Relaxed structures from a DFT study of an In dangling bond (backed by two As and two O) near the interface of Al2O3 on In-terminated InAs(001)

They can include metastable forms and reference structures, such as a clean host or a free molecule. Learned potentials proposed many of the starting structures, and made any amorphous part.

A reaction's end (Al62As40H2In48O104), relaxed in r2SCAN:
256
Lattice="12.2171 0 0 0 12.2171 0 -0.1269 -0.2775 28.9809" pbc="T T T"
In 3.295 5.43 0.009
In 2.688 0.187 0.314
In 8.924 6.137 0.549
In 6.287 8.771 0.526
In 11.932 9.024 0.497
In 6.163 2.998 0.629
In 9.236 11.829 0.634
As 1.367 4.211 1.429
As 4.41 7.334 1.616
As 4.377 1.512 1.849
As 1.43 10.599 1.759
As 10.713 1.349 1.893
As 7.379 10.632 1.978
As 7.527 4.605 2.123
As 10.594 7.43 2.067
In 0.036 5.812 3.226
In 2.961 8.979 3.184
In 2.821 3.027 3.324
In 9.131 2.941 3.358
In 9.01 9.055 3.406
In -0.003 12.076 3.438
In 5.851 12.171 3.43
In 5.862 6.072 3.471
As 7.509 1.442 4.841
As 1.445 7.469 4.76
As 4.385 10.517 4.846
As 1.437 1.452 4.934
As 10.663 4.447 4.869
As 4.357 4.482 4.913
As 7.45 7.579 4.935
As 10.576 10.585 4.883
In 9.042 5.989 6.325
In 12.094 8.976 6.324
In 5.961 2.952 6.373
In 2.887 6.04 6.44
In 2.931 12.084 6.409
In 9.011 12.111 6.383
In 12.09 2.932 6.457
In 5.942 9.098 6.454
As 4.454 1.415 7.916
As 10.506 1.431 7.928
As 7.486 4.503 7.876
As 10.534 7.507 7.888
As 1.36 10.549 7.873
As 7.476 10.631 7.95
As 1.364 4.505 7.96
As 4.425 7.548 7.965
In 2.914 2.961 9.421
In 8.983 2.987 9.429
In 8.989 9.034 9.409
In 12.051 12.092 9.385
In 5.965 -0.062 9.5
In 5.954 5.986 9.454
In 11.992 5.976 9.47
In 2.905 9.109 9.454
As 1.34 1.438 10.908
As 1.341 7.545 10.92
As 10.495 10.609 10.914
As 7.448 1.539 11.018
As 4.437 4.438 11.005
As 7.462 7.525 10.987
As 4.42 10.627 11.009
As 10.486 4.447 11.051
In 8.999 -0.035 12.429
In 2.889 6.045 12.413
In 12.1 9.144 12.391
In 2.876 -0.004 12.463
In 11.956 2.796 12.514
In 8.833 5.88 12.537
In 5.871 8.99 12.513
In 5.927 2.979 12.665
As 10.346 7.713 13.8
As 1.442 4.337 13.911
As 7.326 10.743 13.895
As 4.278 7.522 14.043
As 1.268 10.757 13.956
As 10.544 1.271 14.187
As 4.381 1.375 14.176
As 7.321 4.586 14.296
H 11.287 7.122 14.861
In 9.222 9.64 15.207
In 8.699 2.649 15.362
In 2.848 9.345 15.407
In 3.204 3.236 15.558
In 5.81 11.964 15.725
In 0.312 5.579 15.791
In 5.65 6.076 15.836
In 11.976 11.884 15.823
O 7.177 1.37 16.063
O 4.655 10.119 16.18
O 11.087 9.972 16.254
O 6.783 7.929 16.483
O 4.023 4.834 16.631
O 10.935 5.256 16.883
O 1.645 6.645 17.024
Al 5.318 8.768 17.099
O 8.404 10.011 17.234
O 1.297 0.018 17.272
O 2.379 2.586 17.39
O 9.047 2.716 17.411
O 4.401 7.303 17.364
O 9.664 7.839 17.481
O 1.856 9.533 17.49
Al 7.95 8.343 17.707
Al 7.251 1.356 17.816
O 11.534 1.674 17.778
Al 3.239 6.009 17.772
Al 9.741 6.07 17.772
Al 10.805 9.223 17.812
O 8.15 5.355 17.871
O 6.017 0.083 17.974
Al 1.004 1.598 18.018
Al 1.391 7.992 18.136
Al 1.928 11.061 18.41
O 8.687 0.534 18.507
O 5.855 9.594 18.545
Al 8.279 3.783 18.565
Al 8.77 11.044 18.591
Al 10.051 1.789 18.703
O 6.787 2.813 18.75
O 12.013 8.379 18.842
O 10.516 10.68 18.807
Al 2.98 3.087 18.993
Al 5.161 11.172 18.982
O 3.487 11.377 18.964
O 2.653 4.813 19.071
O 2.543 7.333 19.282
O 7.536 7.718 19.29
O 5.5 5.14 19.462
O 10.079 6.016 19.499
O 1.661 2.073 19.679
O 9.297 3.101 19.866
Al 6.39 6.508 19.911
O 8.117 10.179 19.929
O 0.845 11.512 19.889
O 4.301 2.601 20.071
Al 5.832 3.55 20.052
Al 6.603 9.161 20.227
Al 11.263 11.526 20.176
O 10.671 0.953 20.305
O 0.287 6.153 20.315
O 5.316 7.841 20.409
O 11.638 3.389 20.453
Al 11.164 5.022 20.475
Al 1.981 5.65 20.51
Al 11.653 7.781 20.527
Al 3.607 7.908 20.559
O 5.598 10.742 20.752
Al 9.127 6.601 20.927
O 9.923 8.164 20.989
Al 0.895 2.803 21.11
O 7.506 6.07 21.236
O 3.008 9.42 21.213
Al 1.59 -0.046 21.425
Al 10.152 2.402 21.376
Al 8.981 9.736 21.445
O 3.124 6.525 21.531
O 10.644 10.553 21.525
O 3.348 0.076 21.608
O 5.987 1.074 21.64
Al 4.287 1.623 21.625
O 6.738 3.584 21.57
O 1.762 4.231 21.665
O 10.185 5.479 21.863
O 0.332 8.297 21.885
O 7.405 8.812 21.94
Al 4.121 10.638 21.922
O 0.877 1.393 22.152
O 8.82 1.681 22.343
O 8.318 11.179 22.324
Al 6.642 11.742 22.258
Al 1.673 9.339 22.459
O 0.875 10.946 22.457
Al 7.122 2.176 22.602
Al 7.109 5.131 22.709
O 3.875 2.683 22.903
O 11.051 2.987 22.923
O 5.307 5.156 22.998
Al 4.069 6.414 22.992
Al 11.457 10.778 23.103
O 4.856 7.929 23.182
O 5.398 10.934 23.166
Al 1.565 4.621 23.445
O 0.177 5.639 23.445
Al 6.571 8.155 23.377
Al 9.02 0.201 23.452
O 10.885 0.226 23.515
O 8.492 4.33 23.508
Al 10.505 4.955 23.596
O 3.047 10.409 23.571
Al -0.101 1.707 23.684
O 7.199 0.575 23.781
Al 0.044 7.454 23.817
O 1.792 8.253 23.797
Al 4.816 3.706 23.912
O 7.265 6.611 23.928
O 2.917 5.617 24.103
O 6.378 2.837 24.169
O 11.506 9.369 24.152
O 1.125 3.16 24.316
O 10.48 6.733 24.277
Al 4.284 11.332 24.433
O 8.959 11.319 24.94
O 4.503 0.708 25.036
O 6.598 9.058 24.963
Al 2.642 9.209 25.041
Al 8.371 3.626 25.119
O 0.639 0.926 25.257
Al 6.522 1.273 25.328
O 10.107 4.143 25.327
O 4.51 4.413 25.547
Al 7.506 10.459 25.522
Al 7.265 6.371 25.713
O 0.415 7.571 25.674
Al 3.624 6.012 25.788
O 3.502 7.833 25.789
O 4.238 10.181 25.76
O 8.209 2.008 25.889
Al 1.351 2.473 25.921
Al 11.979 9.278 25.894
Al 10.398 6.887 26.009
O 1.433 10.19 25.974
O 7.259 4.612 26.146
Al 5.16 8.463 26.102
O 6.465 11.727 26.197
O 5.631 6.757 26.289
O 11.387 10.92 26.418
Al 0.677 11.795 26.421
O 8.676 7.097 26.454
Al 4.131 1.36 26.641
Al 9.705 11.17 26.562
O 5.685 2.193 26.721
O 2.789 2.337 26.802
Al 5.684 3.975 26.767
Al 10.937 4.053 26.868
O 10.683 8.434 26.877
O 8.415 9.974 26.932
O 0.221 3.164 27.045
O 11.435 5.74 27.014
O 2.388 5.694 27.053
Al 0.817 6.619 27.123
Al 5.147 10.953 27.113
Al 8.745 1.803 27.61
O 9.506 0.219 27.703
O 5.542 9.343 27.67
O 4.08 -0.061 27.751
Al 9.077 8.572 27.752
O 10.083 2.912 27.92
O 0.95 0.365 27.998
H 9.17 5.08 28.059
O 5.048 4.26 28.384
O 0.949 7.61 28.506
O 7.564 1.632 28.847
In 11.961 2.069 28.834
O 7.968 7.723 28.889
O 10 9.733 28.949

A reaction's end (Al62As40H2In48O104), relaxed in r2SCAN:
256
Lattice="12.2171 0 0 0 12.2171 0 -0.1269 -0.2775 28.9809" pbc="T T T"
In 3.305 5.416 0.015
In 2.666 0.227 0.324
In 6.284 8.742 0.507
In 11.874 9.21 0.479
In 6.201 2.978 0.599
In 8.951 6.12 0.608
In 9.074 11.983 0.626
As 1.353 4.216 1.409
As 4.404 7.334 1.632
As 4.402 1.52 1.845
As 1.43 10.65 1.791
As 10.701 1.392 1.871
As 10.625 7.515 2.036
As 7.372 10.608 1.989
As 7.519 4.587 2.145
In 0.062 5.878 3.217
In 2.974 9.005 3.21
In 2.835 3.044 3.316
In 9.156 2.969 3.401
In 9.026 9.078 3.438
In 5.86 6.067 3.493
In 12.191 12.129 3.453
In 5.876 12.181 3.45
As 1.465 7.499 4.793
As 1.452 1.481 4.946
As 7.53 1.456 4.872
As 4.361 4.481 4.943
As 10.694 4.505 4.878
As 7.468 7.581 4.949
As 4.4 10.545 4.876
As 10.59 10.609 4.915
In 5.977 2.959 6.415
In 9.064 6.011 6.37
In 12.121 9.012 6.366
In 2.947 12.118 6.446
In 9.034 12.132 6.424
In 12.126 2.985 6.476
In 2.91 6.059 6.471
In 5.971 9.114 6.474
As 10.562 1.448 7.946
As 7.514 4.511 7.921
As 10.572 7.525 7.939
As 1.395 10.572 7.924
As 4.476 1.43 7.979
As 1.402 4.531 8.013
As 4.458 7.567 7.993
As 7.504 10.641 7.989
In 12.104 -0.089 9.443
In 2.96 3.003 9.496
In 9.029 2.977 9.453
In 5.973 6 9.492
In 12.057 6.024 9.536
In 2.946 9.122 9.501
In 9.044 9.069 9.455
In 5.994 -0.067 9.558
As 1.396 1.466 10.981
As 1.427 7.559 11.01
As 7.461 7.59 11.028
As 10.55 10.636 10.975
As 7.5 1.53 11.063
As 10.558 4.43 11.082
As 4.481 4.477 11.093
As 4.451 10.628 11.084
In 8.68 5.728 12.381
In 0.025 9.253 12.431
In 2.963 0.05 12.548
In 9.05 -0.025 12.504
In 12.041 2.819 12.614
In 2.949 6.062 12.576
In 5.811 8.941 12.63
In 5.978 2.966 12.713
H 10.292 6.775 13.345
As 7.393 10.682 13.923
As 1.453 4.37 14.034
As 1.316 10.88 14.045
As 10.579 1.294 14.257
As 4.495 1.387 14.28
As 7.403 4.554 14.342
As 4.418 7.416 14.282
As 10.97 7.821 14.251
In 9.198 9.514 15.301
In 2.939 9.39 15.353
In 8.877 2.76 15.57
In 3.238 3.242 15.618
In 0.138 5.921 15.597
In 6.009 11.98 15.797
In 11.955 11.959 15.974
O 7.337 1.466 16.25
In 6.036 5.871 16.306
O 11.073 10.02 16.312
O 4.717 10.13 16.273
O 6.856 7.937 16.6
O 4.153 4.789 16.688
O 10.715 5.515 16.655
O 1.649 6.598 16.972
Al 5.301 8.679 17.088
O 1.508 -0.041 17.212
O 8.35 10.226 17.226
O 2.441 2.556 17.448
O 1.879 9.452 17.417
O 7.854 5.328 17.536
Al 9.445 6.185 17.54
O 9.433 3.03 17.586
O 4.448 7.23 17.566
O 9.496 7.984 17.625
O 11.639 1.343 17.704
Al 3.223 5.933 17.728
Al 7.791 8.657 17.94
Al 10.778 9.245 17.857
Al 7.307 1.384 17.991
Al 1.131 1.484 18.025
O 6.135 0.063 18.106
Al 1.344 7.943 18.07
Al 2.017 10.956 18.344
O 6.04 9.495 18.523
O 8.813 0.695 18.623
Al 8.802 11.186 18.617
Al 8.429 3.981 18.678
Al 10.37 2.003 18.78
O 6.967 2.901 18.84
O 11.991 8.366 18.821
O 10.511 10.71 18.819
O 3.572 11.148 18.969
Al 5.251 11.068 18.972
Al 2.938 3.058 19.087
O 2.619 4.789 19.061
O 9.572 5.595 19.266
O 2.35 7.29 19.331
O 7.541 7.61 19.415
O 5.482 5.095 19.462
O 1.688 1.911 19.719
O 11.762 3.355 19.678
O 0.894 11.427 19.792
O 8.146 10.105 19.867
Al 6.251 6.498 19.981
O 4.337 2.564 20.076
O 9.364 3.158 20.101
Al 5.858 3.528 20.076
Al 10.889 4.77 20.247
O 0.007 6.04 20.168
Al 11.335 11.478 20.156
O 10.781 0.931 20.348
Al 6.588 9.103 20.329
Al 1.767 5.615 20.416
O 5.215 7.854 20.401
Al 11.634 7.708 20.505
Al 3.49 7.83 20.546
Al 8.945 6.589 20.724
O 9.895 8.079 20.833
O 5.632 10.657 20.75
Al 0.563 2.701 21.012
O 2.971 9.359 21.215
Al 1.664 -0.086 21.296
O 7.375 6.057 21.29
Al 9.969 2.142 21.434
Al 9.001 9.695 21.415
O 1.495 4.174 21.544
O 2.993 6.426 21.496
O 10.657 10.493 21.486
O 3.409 -0.008 21.553
Al 4.274 1.572 21.619
O 6.71 3.535 21.624
O 5.989 1.004 21.669
O 10.078 5.489 21.689
O 0.327 8.197 21.877
Al 4.12 10.554 21.894
O 7.407 8.784 21.977
O 1.006 1.304 22.088
O 11.322 2.809 22.344
O 0.878 10.915 22.344
O 8.346 11.157 22.32
Al 6.645 11.675 22.308
Al 1.657 9.308 22.466
O 8.77 1.646 22.572
Al 7.043 2.118 22.65
Al 7.022 5.122 22.745
O 3.851 2.624 22.904
O 5.21 5.12 22.976
Al 3.95 6.36 22.959
Al 11.479 10.791 23.047
O 4.804 7.859 23.11
O 5.377 10.843 23.153
Al 1.348 4.572 23.303
O -0.004 5.649 23.407
Al 6.505 8.129 23.416
O 10.88 0.216 23.481
Al 0.005 1.6 23.547
O 8.483 4.404 23.484
Al 10.305 5.22 23.495
Al 8.992 0.085 23.616
O 3.024 10.355 23.553
Al -0.011 7.494 23.727
O 1.78 8.197 23.805
O 7.144 0.45 23.852
Al 4.753 3.68 23.909
O 2.738 5.506 24.024
O 7.163 6.58 24
O 11.569 9.385 24.075
O 6.337 2.813 24.174
O 0.951 3.122 24.22
O 10.334 6.895 24.174
Al 4.266 11.278 24.416
O 4.49 0.659 25.015
Al 2.691 9.149 25.021
O 6.545 9.063 24.974
Al 8.376 3.615 25.076
O 8.998 11.187 25.053
O 0.734 0.858 25.156
O 10.134 4.132 25.175
Al 6.481 1.235 25.355
O 4.497 4.527 25.524
O 0.241 7.524 25.615
Al 7.478 10.456 25.58
Al 3.329 5.903 25.699
O 3.579 7.699 25.712
O 8.191 1.982 25.823
Al 1.303 2.451 25.821
Al 7.292 6.359 25.787
Al 11.993 9.318 25.831
O 4.202 10.127 25.755
Al 10.439 6.986 25.924
O 1.462 10.13 25.939
O 7.264 4.578 26.123
Al 5.191 8.404 26.2
O 6.417 11.726 26.247
O 11.434 10.955 26.369
Al 0.731 11.776 26.375
O 8.744 7.021 26.493
Al 4.081 1.379 26.585
O 2.799 2.448 26.606
O 5.862 6.857 26.61
O 5.638 2.222 26.687
Al 5.661 4.02 26.75
O 10.549 8.605 26.695
Al 10.92 4.048 26.75
Al 9.768 10.862 26.848
O 0.202 3.163 26.958
O 11.34 5.756 26.981
O 8.214 9.886 27.033
O 2.227 5.691 27.057
Al 0.696 6.642 27.121
Al 5.066 10.959 27.116
Al 8.755 1.74 27.521
O 3.995 -0.027 27.702
O 9.482 0.16 27.664
Al 8.989 8.478 27.698
O 5.41 9.375 27.746
O 10.061 2.892 27.785
O 0.991 0.408 27.927
H 9.144 5.003 28.145
O 0.793 7.819 28.34
O 5.033 4.239 28.378
O 10.011 9.932 28.698
O 7.589 1.565 28.803
In 11.938 2.076 28.762
O 8.014 7.719 28.966

A reaction's end (Al62As40H2In48O104), relaxed in r2SCAN:
256
Lattice="12.2171 0 0 0 12.2171 0 -0.1269 -0.2775 28.9809" pbc="T T T"
In 3.296 5.426 0.015
O 10.124 10.002 -0.001
In 2.708 0.173 0.317
In 8.92 6.123 0.548
In 6.293 8.741 0.504
In 11.93 9.002 0.486
In 6.161 2.989 0.613
In 9.222 11.818 0.632
As 1.356 4.199 1.433
As 4.407 7.329 1.63
As 1.422 10.586 1.761
As 10.7 1.342 1.899
As 4.382 1.504 1.862
As 7.363 10.61 1.979
As 7.515 4.59 2.132
As 10.589 7.414 2.074
In 0.017 5.792 3.243
In 2.94 8.966 3.199
In 2.801 3.006 3.33
In 9.111 2.926 3.375
In 8.985 9.031 3.404
In 5.843 12.147 3.442
In 12.196 12.061 3.441
In 5.848 6.05 3.484
As 1.42 7.457 4.788
As 7.488 1.426 4.869
As 10.641 4.428 4.899
As 4.33 4.467 4.927
As 4.364 10.503 4.87
As 10.532 10.58 4.881
As 1.413 1.437 4.951
As 7.435 7.555 4.958
In 12.033 8.967 6.32
In 5.931 2.942 6.392
In 9.012 5.96 6.366
In 2.904 12.069 6.435
In 8.989 12.099 6.419
In 12.054 2.899 6.492
In 2.865 6.019 6.465
In 5.92 9.075 6.476
As 4.434 1.405 7.945
As 7.461 4.459 7.922
As 10.483 7.513 7.916
As 1.268 10.563 7.862
As 10.466 1.413 7.988
As 1.326 4.489 7.982
As 4.406 7.525 7.991
As 7.445 10.618 7.982
In 2.878 2.943 9.447
In 2.793 9.08 9.391
In 5.96 -0.055 9.545
In 8.923 2.937 9.523
In 5.949 5.966 9.492
In 11.948 5.973 9.484
In 8.945 9.035 9.474
In 11.991 12.066 9.465
As 1.268 1.471 10.941
As 1.319 7.511 10.914
As 4.245 10.672 10.894
As 4.423 4.412 11.011
As 7.41 7.529 11.043
As 10.503 10.521 11.008
As 10.386 4.514 11.06
As 7.486 1.419 11.159
In 5.614 8.982 12.35
In 2.813 5.965 12.416
In 2.797 0.011 12.492
In 11.923 2.938 12.512
In 12.039 8.961 12.508
In 5.913 2.96 12.673
In 8.94 6.075 12.687
In 9.059 12.01 12.653
As 6.975 10.719 13.774
As 1.225 10.731 13.949
As 1.307 4.458 13.97
As 4.167 7.531 13.998
As 4.295 1.432 14.178
As 10.603 1.365 14.171
As 10.537 7.575 14.162
As 7.299 4.62 14.258
H 7.503 9.578 14.622
In 9.788 10.013 15.145
In 8.694 2.679 15.332
In 2.823 9.381 15.445
In 3.062 3.306 15.501
In 0.028 6.046 15.572
In 5.708 12.02 15.728
In 5.606 6.117 15.759
In 11.961 11.857 15.883
O 7.189 1.342 15.988
O 4.66 10.112 16.154
O 3.983 4.881 16.527
O 6.765 7.894 16.451
O 11.574 9.794 16.482
O 11.051 5.19 16.928
O 1.596 6.754 16.931
Al 5.329 8.768 17.094
O 1.34 0.021 17.249
O 8.531 9.943 17.166
O 4.373 7.315 17.308
O 2.386 2.582 17.353
O 9.008 2.645 17.388
O 9.756 7.762 17.54
Al 8.044 8.27 17.582
O 2.034 9.548 17.553
O 11.521 1.569 17.743
Al 3.164 6.038 17.667
Al 7.295 1.35 17.752
O 8.206 5.311 17.827
Al 9.819 5.99 17.776
O 6.016 0.104 17.919
Al 10.858 9.153 17.906
Al 1.005 1.6 17.976
Al 1.404 8.038 18.125
Al 1.972 11.095 18.42
O 8.688 0.474 18.47
Al 8.286 3.751 18.549
O 5.822 9.63 18.527
Al 8.787 10.982 18.542
Al 10.041 1.722 18.687
O 6.789 2.782 18.725
O 10.519 10.647 18.83
Al 2.987 3.085 18.955
O 2.658 4.814 18.996
O 12.091 8.398 18.96
Al 5.171 11.215 18.973
O 3.506 11.498 18.997
O 7.521 7.728 19.19
O 2.539 7.299 19.255
O 5.549 5.122 19.433
O 10.079 5.935 19.515
O 1.659 2.072 19.629
O 9.295 3.036 19.837
Al 6.422 6.507 19.863
O 8.122 10.168 19.907
O 0.861 11.495 19.889
Al 5.847 3.532 20.03
O 4.294 2.609 20.067
Al 6.617 9.152 20.165
Al 11.275 11.495 20.177
O 10.678 0.919 20.298
O 11.633 3.359 20.438
O 0.306 6.14 20.353
O 5.33 7.831 20.371
Al 11.197 5.001 20.491
Al 2.008 5.643 20.453
Al 3.62 7.89 20.518
Al 11.698 7.769 20.595
O 5.616 10.753 20.737
Al 9.164 6.565 20.93
O 9.946 8.134 20.987
Al 0.899 2.771 21.067
O 7.526 6.08 21.213
O 3.021 9.393 21.214
Al 1.605 -0.082 21.427
Al 10.162 2.376 21.353
Al 8.983 9.718 21.423
O 3.144 6.507 21.5
O 10.662 10.517 21.532
O 3.358 0.064 21.637
O 5.988 1.073 21.634
Al 4.287 1.624 21.624
O 6.754 3.579 21.554
O 1.774 4.203 21.611
O 10.213 5.457 21.879
O 7.41 8.8 21.911
Al 4.144 10.624 21.899
O 0.351 8.251 21.985
O 0.892 1.37 22.123
Al 6.65 11.731 22.234
O 8.828 1.67 22.333
O 8.329 11.166 22.311
Al 1.72 9.315 22.512
O 0.893 10.911 22.465
Al 7.131 2.171 22.586
Al 7.13 5.138 22.69
O 3.887 2.687 22.91
O 11.064 2.955 22.905
O 5.328 5.157 22.981
Al 4.084 6.405 22.964
Al 11.472 10.749 23.107
O 4.873 7.916 23.17
O 5.41 10.92 23.152
Al 9.031 0.19 23.434
Al 1.563 4.569 23.387
Al 6.588 8.153 23.363
O 10.902 0.204 23.501
O 8.503 4.326 23.496
O 0.188 5.598 23.453
Al 10.524 4.936 23.601
O 3.063 10.371 23.578
Al -0.088 1.677 23.658
O 7.206 0.567 23.771
Al 0.069 7.424 23.814
Al 4.839 3.718 23.902
O 7.29 6.614 23.932
O 1.831 8.219 23.854
O 2.902 5.578 24.048
O 6.392 2.837 24.161
O 11.529 9.362 24.186
O 1.134 3.122 24.288
O 10.509 6.719 24.286
Al 4.302 11.306 24.422
O 6.622 9.071 24.947
O 8.981 11.328 24.935
O 4.52 0.682 25.037
Al 8.378 3.61 25.099
Al 2.707 9.175 25.074
O 0.671 0.887 25.242
Al 6.532 1.272 25.316
O 10.122 4.109 25.312
O 4.539 4.481 25.535
Al 7.53 10.463 25.514
Al 3.488 5.953 25.736
Al 7.354 6.382 25.726
O 0.402 7.521 25.699
O 3.589 7.76 25.791
O 4.256 10.153 25.76
O 8.216 1.995 25.883
Al 1.356 2.446 25.897
Al 12.017 9.265 25.912
Al 10.478 6.897 26.019
O 1.472 10.148 26.01
O 7.297 4.609 26.136
Al 5.24 8.428 26.138
O 6.487 11.727 26.201
O 11.418 10.912 26.433
Al 0.714 11.773 26.424
O 5.835 6.82 26.45
O 8.768 7.098 26.471
Al 9.735 11.171 26.549
Al 4.144 1.371 26.625
O 5.687 2.227 26.694
O 2.805 2.357 26.766
Al 5.707 4.022 26.761
Al 10.939 4.018 26.855
O 10.752 8.429 26.945
O 8.458 9.958 26.913
O 0.218 3.119 27.026
O 2.338 5.641 27.049
O 11.428 5.702 27.048
Al 5.156 10.961 27.102
Al 0.794 6.58 27.164
Al 8.744 1.788 27.601
O 4.088 -0.05 27.741
O 9.517 0.208 27.705
O 5.556 9.371 27.69
Al 9.105 8.559 27.754
O 10.083 2.894 27.921
O 0.977 0.357 27.999
H 9.121 5.027 28.075
O 5.044 4.257 28.382
O 0.968 7.551 28.556
O 7.557 1.612 28.837
In 11.955 2.044 28.825
O 7.994 7.722 28.902
